Calculated properties

We ran CCSD(T)//ωB97X-D3(BJ) on the reaction of SiH₂I₂ with CH₃SH to form SiH₂ISCH₃ and HI in the gas phase and found that its reaction enthalpy at 298 K is 14.0 kJ/mol. When wurtzite ZnO doped with Y (12.5% of cation sites), charge-compensated by cation vacancies (6.25% of cation sites) (stress-free, Zn₃₉Y₆O₄₈ SQS supercell, one configuration, monodomain) is calculated with PBEsol (remark: not checked against measurements), the elastic constant C11 is 153 GPa, the elastic constant C12 is 92 GPa, the elastic constant C13 is 81 GPa, the elastic constant C33 is 175 GPa and the elastic constant C44 is 30 GPa. We ran r²SCAN on one boron atom captured by a single vacancy in Ta (tantalum metal) in P4₂/mnm (lowest-energy Ta site, B coordinated by 10 Ta) (remark: not checked against measurements) and found that its binding energy of interstitial B to the vacancy (positive if they attract, without zero-point energy) is 1.79 eV and its binding energy of interstitial B to the vacancy (positive if they attract, with zero-point energy) is 1.85 eV. We ran r²SCAN on HSE06 geometries on the Cr–Ga complex (Crᵢ–Ga_Si) in Si (silicon) (charge +1, spin 2, about Cs symmetry, nucleus: Si with 3 Si at 2.34 to 2.39 Å, 1 Ga at 2.45 Å and 1 Cr at 2.76 Å, 2.76 Å from the atom with the most spin) and found that its net spin on the atom (in its Voronoi cell) is 0.065 electrons. When the RuH(PF₃)₄ + NH₃ abstraction channel of the gas-phase RuH₂(PF₃)₄ + NH₂ reaction is calculated with ωB97X-D3(BJ), the Hirshfeld charge on the Ru in the first product is -0.03 e, the N-H distance (new bond in the second product) is 1.01 Å, the N-H Mayer bond order (new bond in the second product) is 1.00 and the Hirshfeld charge on the N in the second product is -0.33 e. We ran PBEsol ΔSCF on r²SCAN+rVV10 geometries on a C atom (in C9H17N2Zr; bonded to 3 H and N; one of 4 alike) of the adsorbed product of the step Ge-H* + ZrCp(NMe2)3 → Ge-Zr(C5H5)(NMe2)2* + HNMe2 on dimerized Ge(100) (2×1) with a monolayer of H, one on each dimer atom (coverage = 0.78/nm2) (remark: not checked against measurements; the product may have lower forms) and found that its core-level C 1s binding-energy shift (relative to C bonded to 3 H and N in gaseous ZrCp(NMe2)3) is -0.36 eV. When the SiF₃ + SiCl₃F abstraction channel of the gas-phase SiF₄ + SiCl₃ reaction is calculated with transition-state theory with Eckart tunneling on r²SCAN-D4//ωB97X-D3(BJ), the log10 of the rate constant in cm³ molecule⁻¹ s⁻¹ (100 °C, high-pressure limit) is -30.3, the log10 of the rate constant in cm³ molecule⁻¹ s⁻¹ (200 °C, high-pressure limit) is -26.8, the log10 of the rate constant in cm³ molecule⁻¹ s⁻¹ (300 °C, high-pressure limit) is -24.5 and the log10 of the rate constant in cm³ molecule⁻¹ s⁻¹ (400 °C, high-pressure limit) is -22.9. When an In atom (with a share of the trapped electrons; neighbours O at 2.10, 2.10 and 2.14 Å; nearest metal In at 2.84 Å; 1.42 Å from the defect) at an O vacancy (charge 0; the missing O was bonded to 4 In; nearest metals In at 1.4 Å, In at 2.0 Å, In at 2.4 Å, In at 2.8 Å and Zn at 3.7 Å) in indium zinc oxide (amorphous, 2 In per 1 Zn) is calculated with r²SCAN (remark: not checked against measurements; a learned potential made the glass; with the core hole its sign may differ), the initial-state In 1s binding-energy shift (relative to its element's mean in the defect-free film) is 0.54 eV and the initial-state In 1s binding-energy shift (relative to the same atom without the defect) is 0.42 eV. We ran r²SCAN+rVV10 with HSE06 band edges on a Re-on-As substitution in monoclinic arsenic(III) selenide in P2₁/c (Wyckoff site 4e with 3 Se neighbors at an average distance of 2.43 Å, chemical potentials set to those of the pure elements) (remark: a lower state may be missing; not checked against measurements) and found that its formation energy with Fermi level in mid gap is 2.14 eV and its most stable charge with Fermi level in mid gap is 0.00 e. We ran PBEsol on the band of the C-O stretch of CO bonded to three Ir (one mode per cell) at the reacting site after the step CoCp(CO)2 → Co(C5H5)(CO)* + CO* on bare Ir(111) (1.0 nm² cell) (remark: such values missed their lab check in r2SCAN+rVV10; the product may have lower forms) and found that its harmonic wavenumber is 1699 cm-1. We ran HSE06 on the Mg–B complex (Mg_Ga–B_Ga) in GaN (gallium(III) nitride) (charge 0, spin 1/2, about C1 symmetry, nucleus: Ga with 4 N at 1.92 to 1.94 Å, 1.93 Å from the atom with the most spin) (remark: the isotropic part lacks core polarization) and found that its principal ⁶⁹Ga hyperfine value (smallest in size) is -104 MHz, its principal ⁶⁹Ga hyperfine value (middle in size) is -104 MHz and its principal ⁶⁹Ga hyperfine value (largest in size) is -107 MHz. We ran harmonic transition-state theory on RPBE//rev-vdW-DF2 on the transfer of one hydrogen atom from AlH(CH₃)₂* to the surface, leaving Al(CH₃)₂*, on Cl-modified RhAl(110) (Al/Rh-terminated, 5.9 preadsorbed Cl/nm²) (surface cell area 1.01 nm²) (remark: a bond is so stretched that an adsorbate may be little more than its pieces; the layer rearranges into a higher form than its reference, and a lower one may exist; it may split as it lands) and found that its log10 of the forward rate constant in s⁻¹ (200 °C) is 12.7, its log10 of the forward rate constant in s⁻¹ (300 °C) is 12.8 and its log10 of the forward rate constant in s⁻¹ (400 °C) is 12.8. We ran DD-PBE0 on HSE06 geometries on a Pb-on-Si substitution in alpha-quartz silicon dioxide (charge -1, spin 1/2, about C1 symmetry, nucleus: Si with 4 O at 1.57 to 1.63 Å, 3.39 Å from the atom with the most spin) (remark: the isotropic part lacks core polarization) and found that its isotropic ²⁹Si hyperfine coupling a is -12.3 MHz and its axial ²⁹Si hyperfine coupling b (A∥ = a + 2b) is -1.26 MHz. When the Na–Na complex (Na_Sr–Na_Sr) in antiferrodistortive strontium titanium oxide (charge -1, spin 1/2, about C1 symmetry, nucleus: O with 2 Ti at 2.07 Å and 2 Sr at 2.75 to 2.79 Å, with the most spin) is calculated with PBEsol on HSE06 geometries (remark: this charge is never the stable one; some of the distortion may be the host's own), the isotropic ¹⁷O hyperfine coupling a is -15.6 MHz, the axial ¹⁷O hyperfine coupling b (A∥ = a + 2b) is -61.3 MHz, the quadrupole coupling eQVzz/h of ¹⁷O is -6.18 MHz and the net spin on the atom (in its Voronoi cell) is 0.422 electrons. When CHC adsorbed on Ru(101̄5) already carrying 8.9 O adatoms per square nanometre (surface cell area 1.35 nm²) is calculated with RPBE//rev-vdW-DF2 (remark: the same calculation in rev-vdW-DF2 missed its lab check on clean surfaces; the layer rearranges into a higher form than its reference, and a lower one may exist; the search may have missed a lower arrangement of the layer), the formation energy (against CH4(g) and H2(g)) is 3.06 eV and the change in adsorption energy from the clean surface (positive if weaker) is 1.00 eV. When the reaction (CH3)3CNH2* → (CH3)3CNH* + H* on Mo(110) precovered with 5.3 Br per nm² (1.12 nm² cell) is calculated with harmonic transition-state theory on r²SCAN+rVV10//rev-vdW-DF2 (remark: the same calculation in rev-vdW-DF2 missed its lab check on clean surfaces' barriers; the layer rearranges into a higher form than its reference, and a lower one may exist; may be too fast, as any rise to the separated fragments isn't counted), the log10 of the forward rate constant in s⁻¹ (200 °C) is 3.5, the log10 of the forward rate constant in s⁻¹ (300 °C) is 5.2 and the log10 of the forward rate constant in s⁻¹ (400 °C) is 6.5.